Compound; Symmetry; Theory; Remark; Result
N2 V1 W1; P-3m1; SevenNet-0 (machine-learned potential); without LO-TO splitting; top optical phonon 603 cm⁻¹
cubic perovskite cesium magnesium fluoride; -; DFT-PBE; -; mean electron mass 0.44 electron masses